## Hf3ZrGe2 in Fmm2
r2SCAN results
ε2^inter(0.5 eV): 38
ε2^inter(0.75 eV): 26
ε2^inter(1 eV): 22
ε2^inter(1.25 eV): 21
ε2^inter(1.5 eV): 20
ε2^inter(2 eV): 15

## In4LaBa in F-43m
r2SCAN results
ε2^inter(0.5 eV): 60
ε2^inter(0.75 eV): 59
ε2^inter(1 eV): 54
ε2^inter(1.25 eV): 40
ε2^inter(1.5 eV): 24
ε2^inter(2 eV): 18

## AlGaZn in C2/m
r2SCAN results
ε2^inter(0.5 eV): 117
ε2^inter(0.75 eV): 78
ε2^inter(1 eV): 47
ε2^inter(1.25 eV): 37
ε2^inter(1.5 eV): 55
ε2^inter(2 eV): 35

## FeNiIr4Ga2 in P4/mmm
r2SCAN results
ε2^inter(3 eV): 19
ε2^inter(5 eV): 8.1

## InMgY2N in P4/mmm
r2SCAN results
ε2^inter(3 eV): 14
ε2^inter(5 eV): 6.8

## Rh5W in Cmmm
r2SCAN results
ε2^inter(0.5 eV): 148
ε2^inter(0.75 eV): 104
ε2^inter(1 eV): 82
ε2^inter(1.25 eV): 65
ε2^inter(1.5 eV): 62
ε2^inter(2 eV): 46

## HfNiAl4 in Cmcm
r2SCAN results
ε2^inter(3 eV): 19
ε2^inter(5 eV): 9.8

## PdCu5Ga2 in Pbam
r2SCAN results
ε2^inter(0.5 eV): 101
ε2^inter(0.75 eV): 44
ε2^inter(1 eV): 22
ε2^inter(1.25 eV): 12
ε2^inter(1.5 eV): 8.4
ε2^inter(2 eV): 12